With AMSET without the carriers' screening of phonons (r2SCAN's bands fitted to HSE06's, with spin-orbit coupling), we obtain for Ga<sub>2</sub>GeSe (space group I-42d) a Seebeck coefficient with 10¹⁹ electrons per cm³ at 600 K by AMSET of -124 μV/K, a rate at which polar phonons scatter electrons in the pure crystal at 600 K of 18.7 per ps, a share of polar phonons in the pure crystal's scattering of electrons at 600 K of 90 % and a conductivity with 10¹⁹ electrons per cm³ at 600 K by AMSET of 761 S/cm. With Boltzmann equation in PET-MAD, on a structure that the potential relaxed and DFT didn't, we obtain for Ga<sub>2</sub>SiSe (space group I-42d) (temperature: 300, grain: 20) a share of the lattice thermal conductivity that is tunnelling between modes at 300 K by the Boltzmann equation in a learned potential of 1.30 %, a share of the heat-carrying phonons' scattering that is by four-phonon collisions at 300 K by the Boltzmann equation in a learned potential of 9.6 %, a free path beyond which half of the heat is carried at 300 K by the Boltzmann equation in a learned potential of 106.8 nm, a lattice thermal conductivity along a at 300 K by the Boltzmann equation in a learned potential of 10.72 W/(m K), a lattice thermal conductivity along b at 300 K by the Boltzmann equation in a learned potential of 10.72 W/(m K) and a lattice thermal conductivity along c at 300 K by the Boltzmann equation in a learned potential of 9.55 W/(m K). With Boltzmann equation in PET-OMat, on a structure that the potential relaxed and DFT didn't, we obtain for PdIr<sub>2</sub>F<sub>9</sub> (space group P321) (temperature: 300) a mean width of the phonons, as a share of their frequency, at 300 K by the Boltzmann equation in a learned potential of 5.06 %, a share of the lattice thermal conductivity that is tunnelling between modes at 300 K by the Boltzmann equation in a learned potential of 13.94 %, a share of the heat-carrying phonons' scattering that is by four-phonon collisions at 300 K by the Boltzmann equation in a learned potential of 15.6 % and a free path beyond which half of the heat is carried at 300 K by the Boltzmann equation in a learned potential of 19.7 nm. Calculations on Hf<sub>7</sub>N<sub>8</sub> (space group P-1) with DFT-r2SCAN yield a root-mean-square Fermi velocity of 7.37 10⁵ m/s, a plasma frequency along a of 4.72 eV, a plasma frequency along b of 4.31 eV and a plasma frequency along c of 5.31 eV. With r2SCAN+rVV10, we obtain for GaSiO<sub>3</sub> (space group P-31m) a volume of 11 Å³/atom. Calculations on TcFe<sub>6</sub>Si (space group Cmmm) with DFT-r2SCAN yield a net magnetic moment of 1.9 μB/atom. With DFT-r2SCAN, we obtain for Rb<sub>2</sub>Zn<sub>3</sub>O<sub>4</sub> (space group C2/c) an electronic permittivity by r2SCAN of 3.60. With the Bethe-Salpeter equation (on r2SCAN's bands), we obtain for Hf3TiO8 (space group I-42m) a binding energy of the lowest singlet exciton by the Bethe-Salpeter equation of 0.878 eV, a height of the lowest singlet exciton above the lowest triplet of 122.3 meV, a separation of the lowest singlet from the first that isn't dark of 0.000 meV and a height of the first bright exciton above the lowest singlet of 0.000 meV. With HSE06+D3, we obtain for gallium dichloride (GaCl<sub>2</sub>) (space group Pnna) a net magnetic moment of 0.0 μB/atom. Calculations on wulfenite (PbMoO4) (space group I41/a) (start: r²SCAN) with G0W0 from r2SCAN yield a least direct gap by G0W0 from r2SCAN of 4.51 eV and an excess of the least direct gap over the band gap by G0W0 from r2SCAN of 0.11 eV. Calculations on SrMnTeO<sub>6</sub> (space group P312) with r2SCAN+U yield a density of 5.01 g/cm³ and an energy above competing phases of -72 meV/atom. Calculations on AgCdInSe<sub>3</sub> (space group Cm) with DFT-HSE06 yield a net magnetic moment of 0.0 μB/atom.